First-principles data

Li2HgSeI2 (Cmc21, No. 36) | r2SCAN+rVV10 | hydrostatic piezoelectric coefficient: 6.0 pC/N | least principal strain coefficient in a field along the polar axis: -0.9 pC/N | largest piezoelectric shear coefficient: 8.4 pC/N | largest coupling of a shear thickness vibration: 0.6 %
NiBi6Br (Cm, No. 8) | r²SCAN | spin polarisation of the current, negative for the minority spin: 0.0 % | ratio of the highest to the middle plasma frequency: 4.2
Sc2NCl2 (P-3m1, No. 164) | rev-vdW-DF2 | computed band gap: 0.00 eV
HfRhGa (P-62m, No. 189) | r²SCAN | share of sunlight that a flat surface absorbs: 49 % | plasmonic quality −ε1/ε2 at 300 nm: 0.00 | reflectance at 300 nm: 48 % | transmittance of daylight through a film 10 nm thick: 20 % | contrast of the reflectance between polarisations at 300 nm: 7 points | ratio of the second-greatest to the greatest of the three principal plasma energies: 0.57